First-principles data

| Crystal | Space group | Method | Result |
|---|---|---|---|
| orthorhombic AlCuPt$_3$ | Cmmm | r²SCAN | shear modulus μ 77 GPa; Young's modulus E 207 GPa |
| Sr3AlAs3 | Cmce | r2SCAN+rVV10 | bulk modulus K 48 GPa |
| tetragonal In$_4$La$_3$Ge | I4/mcm | r²SCAN | magnetization M 0.00 μ_B/atom |
| (1110)-oriented AuCu II surface | - | RPBE | H adsorption energy (RPBE) 0.05 eV; E$_{ads}$ of OH (RPBE) 0.56 eV; RPBE ΔΔE_ads (H − OH) -0.50 eV |
| (010)-oriented orthorhombic PdBa$_6$ surface | Pnma | r²SCAN | meta-GGA (r2SCAN) adsorption energy for *H -0.87 eV; meta-GGA (r2SCAN) adsorption energy for *O -2.98 eV; hydrogen adsorption energy minus oxygen adsorption energy with the r2SCAN meta-GGA functional 2.11 eV |
| GaAlN2 | P3m1 | HSE06 with spin-orbit coupling where it matters, over all directions | electron effective mass 0.26 mₑ |
| orthorhombic AlGa$_2$N$_3$ | Cmc2$_1$ | DD-RSH-CAM with spin-orbit coupling | calculated DD-RSH-CAM minimum direct gap minus fundamental gap 0.00 eV |
| Zr3SnC | Cmcm | r2SCAN+rVV10 | shear modulus μ 79 GPa; Young's modulus E 199 GPa |
| (11$\bar{2}$0)-oriented rhombohedral Co$_2$Fe$_2$Ge surface | R$\bar{3}$m | r²SCAN | electron work function 4.72 eV |
| Hf2Ni | C2/m | r²SCAN | formation enthalpy -0.30 eV per atom |
| (10$\bar{1}$0)-oriented hexagonal Fe$_3$Mn$_2$Ge surface | P6$_3$/mmc | r²SCAN | electron work function 4.31 eV |
| rhombohedral LaOF | - | r²SCAN | magnetization M 0.00 μ_B/atom |